DFT results

Ca2Li4N6Si2Sr (space group C2/m, No. 12); r2SCAN; magnetization M 0.0 μ_B/atom